Simulation summary

With MS1, we obtain for Sb10Se3 [No. 166] a density of electronic states g(E) within roughly 0.4 eV on either side of the Fermi level of 0.161 states/eV per atom.
Calculations on Sc6P2As3Sb [C2/m] with r2SCAN+SOC yield a density of electronic states g(E) within roughly 0.4 eV on either side of the Fermi level of 0.128 states/eV per atom.